First-principles data

| crystal | space group | system | functional | remark | barrier to splitting gaseous H2S in r2SCAN [eV] |
|---|---|---|---|---|---|
| Pd$_4$AuB (3 1 $\bar{2}$) | C2/m, No. 12 | - | r²SCAN | on (31−2), with the saddle 0.49 eV below the gas | 0.00 |
| TbNiB$_4$ (1 1 1) | I4/mmm, No. 139 | - | r²SCAN | on (111), with the saddle 0.69 eV below the gas | 0.00 |
| Y$_3$Pt$_2$In$_3$ (11$\bar{2}$1) | P$\bar{6}$2m, No. 189 | - | r²SCAN | on the YPt side of (11−21), with the saddle 0.66 eV below the gas | 0.00 |
| SrPd$_2$Ga$_3$ (11$\bar{2}$1) | P6/mmm, No. 191 | - | r²SCAN | on (11−21), with the saddle 0.19 eV below the gas | 0.00 |
| L12 FePt$_3$ (1 1 1) | - | - | r²SCAN | on (111), with the saddle 0.70 eV below the gas | 0.00 |
| Fe4Ni5Zn | Pmmm | (001) surface | the study of a molecule's splitting in DFT (r2SCAN, on a path from the gas that only a learned potential relaxed) | on the Ni side of (001) | 0.00 |
| Pd$_5$AlGe (1 0 1) | P4/mmm, No. 123 | - | r²SCAN | on (101), with the saddle 0.56 eV below the gas | 0.00 |
| CaYPt$_4$Si$_4$ (1 0 0) | P4mm, No. 99 | - | the study of a molecule's splitting in DFT (r2SCAN, on a path from the gas that only a learned potential relaxed) | on the YPt2Si2 side of (100) | 0.00 |
| La2Pt6Al | P-3m1 | (0001) surface | r²SCAN | on (0001), with the saddle 0.04 eV below the gas | 0.00 |
| YPt3Al2 | Imma | (101) surface | the study of a molecule's splitting in DFT (r2SCAN, on a path from the gas that only a learned potential relaxed) | on (101) | 0.00 |
| orthorhombic intermetallic SmPd2Ga(101) surface | Pnma | - | the study of a molecule's splitting in DFT (r2SCAN, on a path from the gas that only a learned potential relaxed) | on (101) | 0.00 |
| orthorhombic PtSi (0 1 1) | - | - | r²SCAN | on (011), with the saddle 0.36 eV below the gas | 0.00 |